tetragonal CoZn [#129]
functional: r2SCAN meta-GGA
colour CIELAB (L*): 80
colour CIELAB (a*): 0.00
colour CIELAB (b*): 4
colour CIELAB (C*): 4

orthorhombic Sr2InSn6 [#71]
functional: r2SCAN meta-GGA
colour CIELAB (L*): 80
colour CIELAB (a*): 0.00
colour CIELAB (b*): -3
colour CIELAB (C*): 3